* GaF3(01-12) plus one GaF3 unit, reaction Ga(NH3)* + 3 F* → GaF3(NH3)(g) at the added Ga atom (originally bonded to 6 F), 2.01 nm² surface cell: RPBE//r²SCAN+rVV10 (remark: not checked against measurements) desorption energy of the volatile etch product 1.23 eV